| compound | symmetry | case | method | remark | result |
|---|---|---|---|---|---|
| intermetallic ZrPd$_{6}$Ga | No. 123 | - | GGA-PBEsol | - | electronic DOS in a window of about ±0.4 eV centered on the Fermi energy 0.454 states/eV per atom |
| TiCo2Al2 | I4/mmm | - | PBEsol+SOC | doubtful: the average over energy may be far from the value at the Fermi level itself, and can even change the other way | electronic DOS in a window of about ±0.4 eV centered on the Fermi energy 0.950 states/eV per atom |
| C3 Ga2 Hf8 N3 | No. 164 | neutral native C interstitial, 48-atom cell | r2SCAN meta-GGA | - | electronic DOS in a window of about ±0.4 eV centered on the Fermi energy 0.275 states/eV per atom |
| C1 N4 Nb8 | No. 123 | O-for-C substitution, 1 in 4 | GGA-PBEsol | - | electronic DOS in a window of about ±0.4 eV centered on the Fermi energy 0.588 states/eV per atom |
| N1 S1 Sc4 | No. 12 | - | r²SCAN+SOC | - | electronic DOS in a window of about ±0.4 eV centered on the Fermi energy 0.624 states/eV per atom |
| intermetallic NiCu$_{2}$Al | No. 123 | In-for-Al substitution, 1 in 8 | GGA-PBEsol | - | electronic DOS in a window of about ±0.4 eV centered on the Fermi energy 0.423 states/eV per atom |
| intermetallic Mg$_{7}$Ga$_{4}$ | No. 187 | - | GGA-PBEsol | - | electronic DOS in a window of about ±0.4 eV centered on the Fermi energy 0.324 states/eV per atom |
| intermetallic LaAu$_{2}$Zn$_{2}$ | No. 139 | - | r²SCAN+SOC | - | electronic DOS in a window of about ±0.4 eV centered on the Fermi energy 0.524 states/eV per atom |
| titanium palladium nickel silicide Ti$_{5}$Pd$_{2}$NiSi$_{8}$ | No. 6 | Ta-for-Ti substitution (site 3 of 5), 10% Ta | GGA-PBEsol | - | electronic DOS in a window of about ±0.4 eV centered on the Fermi energy 0.473 states/eV per atom |
| A15 Mo$_{3}$Ge | No. 223 | Pd-for-Ge substitution, 1 in 8 | HSE06 hybrid DFT | - | electronic DOS in a window of about ±0.4 eV centered on the Fermi energy 0.398 states/eV per atom |
| manganese chromium oxide Mn$_{4}$CrO$_{8}$ | No. 12 | neutral Cr antisite on the Mn site (site 1 of 3), 26-atom cell | HSE06 hybrid DFT | not the ground state | electronic DOS in a window of about ±0.4 eV centered on the Fermi energy 0.000 states/eV per atom; total spin magnetic moment of the cell 35 μ_B; largest on-site spin moment 4.399 μ_B |
| Sr6Rh2Ag | P-31m | Pd substituting for Rh, 16.7% Pd | GGA-PBEsol | - | electronic DOS in a window of about ±0.4 eV centered on the Fermi energy 0.574 states/eV per atom |